{"compound": "Mg-Mo-Rh compound MgMo₂Rh₃", "space_group": "P4/mmm", "method": "MS-B86bl", "formation energy from the elements [eV atom⁻¹]": -0.27}
{"compound": "VHfSi₂O₇", "space_group": "C2", "method": "BEEF-vdW", "formation energy from the elements [eV atom⁻¹]": -2.82}
{"compound": "HfSn₂S₃Se₃", "space_group": "P3m1", "method": "r2SCAN+D3(BJ)", "formation energy from the elements [eV atom⁻¹]": -0.91}
{"compound": "Ag₂MgSiSe₄", "space_group": "I4̄2m", "method": "BEEF-vdW", "formation energy from the elements [eV atom⁻¹]": -0.50}
{"compound": "CdHfO₃ (cadmium hafnium oxide)", "space_group": "R3̄", "method": "r2SCAN+D3(BJ)", "remark": "doubtful: it includes the strain energy of another functional's geometry", "formation energy from the elements [eV atom⁻¹]": -2.78}
{"compound": "Ba₂AuN (barium gold nitride)", "space_group": "R3m", "method": "LAK", "remark": "doubtful: it includes the strain energy of another functional's geometry", "formation energy from the elements [eV atom⁻¹]": -0.77}
{"compound": "ordered PtSi₀.₇₅Ge₀.₂₅", "space_group": "Pm", "method": "AM05", "remark": "doubtful: it includes the strain energy of another functional's geometry", "formation energy from the elements [eV atom⁻¹]": -0.68}
{"compound": "W-Al compound WAl₅", "space_group": "P6₃22", "method": "AM05", "remark": "doubtful: it includes the strain energy of another functional's geometry", "formation energy from the elements [eV atom⁻¹]": -0.15}
{"compound": "Ir-Pt-Cu-Al compound IrPtCu₂Al₄", "space_group": "P3m1", "method": "SOGGA", "formation energy from the elements [eV atom⁻¹]": -0.56}
{"compound": "Hf5Al", "space_group": "Cmmm", "method": "RPA@r2SCAN", "formation energy from the elements [eV atom⁻¹]": -0.11}
{"compound": "Sc2TiZn", "space_group": "P4/mmm", "method": "HSE06", "remark": "doubtful: it includes the strain energy of another functional's geometry", "formation energy from the elements [eV atom⁻¹]": -0.13}
{"compound": "K₂PbHfTe₄ (potassium lead hafnium telluride)", "space_group": "P2/m", "method": "rev-vdW-DF2", "remark": "doubtful: it includes the strain energy of another functional's geometry", "formation energy from the elements [eV atom⁻¹]": -0.85}
{"compound": "AlP (aluminum phosphide)", "space_group": "P6̄m2", "experimental value": "AlP (F-43m): formation enthalpy -39.8 kcal/mol (298 K)", "method": "LDA", "formation energy from the elements [eV atom⁻¹]": -0.19}
{"compound": "TaRbOI₂Br₂", "space_group": "C2", "method": "PBEsol", "remark": "doubtful: it includes the strain energy of another functional's geometry", "formation energy from the elements [eV atom⁻¹]": -1.58}
{"compound": "SnHfSi₂CGe₃", "space_group": "Cm", "method": "MACE-MPA-0 (machine-learned potential)", "formation energy from the elements [eV atom⁻¹]": 0.19}
{"compound": "Mn-Rh compound MnRh₂", "space_group": "C2/m", "method": "BLYP", "remark": "not the ground state; doubtful: it includes the strain energy of another functional's geometry", "formation energy from the elements [eV atom⁻¹]": -0.11}
{"compound": "VPtTe₃S", "space_group": "P3m1", "method": "LDA", "remark": "doubtful: it includes the strain energy of another functional's geometry", "formation energy from the elements [eV atom⁻¹]": -0.37}
{"compound": "ZnGeO3", "space_group": "P-1", "method": "BEEF-vdW", "formation energy from the elements [eV atom⁻¹]": -1.52}
{"compound": "LiZnP (lithium zinc phosphide)", "space_group": "P6₃mc", "method": "r2SCAN", "formation energy from the elements [eV atom⁻¹]": -0.63}
{"compound": "Ba2InAlO5", "space_group": "Imma", "method": "rMS-RPBEl", "formation energy from the elements [eV atom⁻¹]": -2.41}
{"compound": "MgCoNi2C", "space_group": "P4/mmm", "method": "PET-OMat-S (machine-learned potential)", "formation energy from the elements [eV atom⁻¹]": -0.15}
{"compound": "NaLi3Sr2S4", "space_group": "Cm", "method": "BEEF-vdW", "formation energy from the elements [eV atom⁻¹]": -1.70}
{"compound": "Y4FeRuNi2", "space_group": "I4/mmm", "method": "PBEsol", "formation energy from the elements [eV atom⁻¹]": -0.21}
{"compound": "B₂PN", "space_group": "I4̄2d", "method": "PET-OMAD-S (machine-learned potential)", "formation energy from the elements [eV atom⁻¹]": -0.52}
{"compound": "Zr₂IClBr₄", "space_group": "Pm", "method": "r2SCAN+D3(BJ)", "formation energy from the elements [eV atom⁻¹]": -1.78}
{"compound": "ScInB₂Sb₄", "space_group": "I4̄2m", "method": "MACE-MPA-0 (machine-learned potential)", "remark": "doubtful: it relaxed to a cell whose proportions differ from the given one's by over 8%", "formation energy from the elements [eV atom⁻¹]": 0.16}
{"compound": "TaRu2", "space_group": "Cmmm", "method": "PBEsol", "formation energy from the elements [eV atom⁻¹]": -0.23}
{"compound": "Sn₄PbSe₅ (tin lead selenide)", "space_group": "I4/m", "method": "r2SCAN", "formation energy from the elements [eV atom⁻¹]": -0.46}
{"compound": "IrPO4", "space_group": "I41md", "method": "r2SCAN+rVV10", "remark": "doubtful: it includes the strain energy of another functional's geometry", "formation energy from the elements [eV atom⁻¹]": -1.37}
{"compound": "CsCu₂F₃ (cesium copper fluoride)", "space_group": "Immm", "method": "PET-MAD-S 1.6 (machine-learned potential)", "remark": "doubtful: it relaxed to a cell whose proportions differ from the given one's by over 8%", "formation energy from the elements [eV atom⁻¹]": -1.65}
{"compound": "Zn₂NiCoZr₂Sc₂", "space_group": "I4mm", "method": "PET-OMat-S (machine-learned potential)", "formation energy from the elements [eV atom⁻¹]": -0.36}
{"compound": "ordered Sn₀.₂₅Ge₀.₇₅", "space_group": "R3m", "method": "optB86b-vdW", "formation energy from the elements [eV atom⁻¹]": 0.04}